crystal; symmetry; case; functional; remark; result
copper interstitial in amorphous SiO2; -; most stable site in each amorphous cell, cell-averaged; PBEsol on r2SCAN geometries; "not checked against measurements; a learned potential made the glass"; (-/+) level relative to the valence band maximum 3.86 eV
a-In2O3; -; 108 O atoms, pristine, quenched model 2; DFT-r2SCAN; "such values missed their lab check; a learned potential made the glass"; "avg. ¹⁷O QCC magnitude (C_Q, all sites) 3.32 MHz; site-averaged magnitude of the ¹⁷O NMR quadrupolar coupling C_Q (45 sites with 3 metal atoms in the first coordination shell) 4.77 MHz; site-averaged magnitude of the ¹⁷O NMR quadrupolar coupling C_Q (62 sites with 4 metal atoms in the first coordination shell) 2.28 MHz"
Si2N2O (amorphous); -; one Ne atom, at the bottleneck of one simulation cell, within a ring of 5 Si, 4 N and 1 O, centered 1.61 Å from the nearest atom of the unperturbed glass, shortest contact Ne···O 2.12 Å; transition-state theory on r2SCAN+rVV10; "not checked against measurements; a learned potential made the glass; uncertain by an order of magnitude or more; a real film may be far more permeable"; "decadic logarithm of the gas permeability coefficient in mol·m⁻¹·s⁻¹·Pa⁻¹ for that cell at infinite dilution and 25 °C -61.1; decadic logarithm of the gas permeability coefficient in mol·m⁻¹·s⁻¹·Pa⁻¹ for that cell at infinite dilution and 200 °C -43.6; decadic logarithm of the gas permeability coefficient in mol·m⁻¹·s⁻¹·Pa⁻¹ for that cell at infinite dilution and 400 °C -34.7; decadic logarithm of the gas permeability coefficient in mol·m⁻¹·s⁻¹·Pa⁻¹ for that cell at infinite dilution and 900 °C -25.7"
the reaction Ru(Me-amd)2(CO)2* + H* → Ru(Me-amd)(CO)2* + HMe-amd* on Ru(10-15); -; HMe-amd: N,N'-dimethylacetamidine, Me-amd: N,N'-dimethylacetamidinate; harmonic transition-state theory on optB88-vdW//rev-vdW-DF2; "the same calculation in rev-vdW-DF2 missed its lab check on barriers; a lower path, on which other bonds change too, may exist; only an estimate, as no saddle converged; further bonds break past the saddle"; "log10 k_fwd (s⁻¹ per site, unit coverages) at 200 °C 1.9; log10 k_fwd (s⁻¹ per site, unit coverages) at 300 °C 4.0; log10 k_fwd (s⁻¹ per site, unit coverages) at 400 °C 5.5; base-10 logarithm of the per-site reverse rate constant in s⁻¹ at 300 °C and unit coverages -6.2"
Nb2InC MAX phase; -; at the r2SCAN equilibrium geometry; DFT-PBEsol; -; "ballistic conductance per unit area across the (0001) plane 0.394 ×10¹⁵ S/m²; ballistic conductance per unit area across the (10-10) plane 0.550 ×10¹⁵ S/m²; ballistic conductance per unit area across the (11-20) plane 0.548 ×10¹⁵ S/m²; ballistic conductance per unit area across the (10-11) plane 0.549 ×10¹⁵ S/m²"
the gas-phase silylation TaF5 + Si2Cl6 → Ta(SiCl3)F4 + SiCl3F; -; -; r2SCAN-D4//ωB97X-D3(BJ); not checked against measurements; ΔH‡(298 K) relative to separated reactants on the singlet surface 117.8 kJ mol⁻¹
the sublimation Cu2(iPr-guan)2(s) → Cu2(iPr-guan)2(g); -; molecular crystal, space group C2221, 2 formula units per primitive cell; rev-vdW-DF2; "this method missed its lab check on differences between like compounds; probably too high, as the crystal has no thermal expansion or disorder"; solid-to-vapor entropy change at 1 bar and 298 K 240 J/(mol K)
the reactant complex of the gas-phase protolysis NiCl2 + HCOOH → Ni(HCOO)Cl + HCl; -; triplet; PBE0-D3(BJ)//ωB97X-D3(BJ); not checked against measurements; H − H(separated reactants) at 298 K -101.4 kJ mol⁻¹
gas-phase ion-pair formation e⁻ + HfCpH → HfH⁺ + Cp⁻ + e⁻; -; -; ωB97M-V//ωB97X-D3(BJ); "not checked against measurements; a ground state's spin is unsure; spin-contaminated; a structure keeps a stray imaginary mode"; thermochemical onset at 0 K 9.53 eV
the aqueous cleavage of the Si-O bond of Si(OH)F2-OSiH3 (a cluster model of SiO2) by HO2⁻ (keeping its O-O bond); -; 3 further explicit waters, etchant at 1 mol/L, associative path; ωB97M-V/SMD//B3LYP-D4; this method missed its lab check; "in vacuo electronic energy contribution to the free energy of activation at 25 °C 101.6 kJ mol⁻¹; solvation part of ΔG_act (continuum model, T = 25 °C) -14.2 kJ mol⁻¹; zero-point energy contribution to the Gibbs free energy of activation at 25 °C -10.5 kJ mol⁻¹; ΔH_therm contribution to ΔG‡(25 °C) -5.4 kJ mol⁻¹; entropy term (-TΔS) of the free energy barrier at 25 °C 13.3 kJ mol⁻¹"
cyclic adsorbate cyclo[CH2CH2CH2CH2CH2CH2CH2CH2] on a Rh(111) slab; -; -; optB88-vdW//rev-vdW-DF2; the same calculation in rev-vdW-DF2 missed its lab check on binding energies; "adsorption free energy in the harmonic approximation at 200 °C and 10 Pa 0.20 eV; adsorption free energy in the harmonic approximation at 300 °C and 10 Pa 0.45 eV; adsorption free energy in the harmonic approximation at 400 °C and 10 Pa 0.70 eV"
Ru on Ni's site in amorphous Ni50Ta50; -; mean over sites; RPBE on r2SCAN geometries; "not checked against measurements; a learned potential made the glass; only 2 sites gave a value"; substitution energy relative to bulk Ru and bulk Ni 0.12 eV
monoclinic HfO2; P21/c; In on Hf's site, charge -1; DFT-r2SCAN; -; "nearest-neighbor In–O distance 2.10 Å; bond-stretching force constant k between In and its nearest O neighbor 7.4 eV/Å²; d(In–O) for the 2nd closest O atom 2.11 Å; In–O stretching force constant for the 2nd nearest O atom 6.5 eV/Å²; d(In–O) for the 3rd nearest O atom 2.17 Å; In–O stretching force constant for the 3rd nearest O atom 4.3 eV/Å²"
low-density a-InGaZnO4 (ρ = 5.24 g/cm³); -; "H atom (neighbours Zn at 1.54 Å (which has 3 O), In at 2.31 Å (6 O); nearest O at 2.47 and 2.55 Å) at an O vacancy holding one H (charge 0; as H on metal; the missing O was bonded to 2 In and 1 Zn; nearest metals In at 1.8 Å, In at 1.9 Å, Zn at 2.2 Å, Zn at 2.5 Å and In at 3.5 Å)"; DFT-r2SCAN; "not checked against measurements; a learned potential made the glass; this form is never the stable one in HSE06"; "¹H isotropic hyperfine coupling constant 10.2 MHz; weakest principal hyperfine coupling to the hydrogen-1 nucleus 9.3 MHz; intermediate-magnitude principal value of the ¹H hyperfine tensor 9.7 MHz; ¹H A-tensor principal value (largest by absolute value) 11.5 MHz"
amorphous indium gallium zinc oxide with an atomic ratio of In:Ga:Zn = 2:1:1; -; "In atom (with a share of the trapped electrons; neighbours O at 2.14, 2.23, 2.23 and 2.54 Å; nearest metal Ga at 2.80 Å; 1.75 Å from the defect) at an O vacancy holding one H (charge -1; as H on metal; the missing O was bonded to 2 In and 1 Ga; nearest metals Ga at 1.5 Å, In at 1.7 Å, In at 2.3 Å, Ga at 3.8 Å and In at 3.9 Å)"; LAK ΔSCF on r2SCAN geometries; "not checked against measurements; a learned potential made the glass; metals trap two of the electrons, and in HSE06 such forms are almost never as stable as charge +1; without the cell's charged background, about 0.2 eV higher per unit of positive charge"; indium 3d core-level binding energy minus its mean value in the film without defects -0.16 eV
amorphous indium gallium zinc oxide with an atomic ratio of In:Ga:Zn = 2:1:3; -; In atom (bonded to 6 O at 2.06 to 2.34 Å), pristine, quenched model 1; r2SCAN with semicore states; "such values missed their lab check, which had only other elements; a learned potential made the glass"; QCC C_Q for In-115 -165 MHz